Calculated properties

Compound; Theory; Ti-Cl distance in the transition state (breaking bond) [Å]; Magnitude of the transition state's imaginary frequency (rigid slab) [cm-1]; Net Bader charge on the adsorbate in the transition state [e]; Zero-point correction to the forward barrier [eV]
reaction Ti(N(CH3)2)Cl* → Ti(N(CH3)2)* + Cl* on Si/Ti-terminated Ti5Si3(0001); rev-vdW-DF2; 2.90; 90; -0.12; -0.01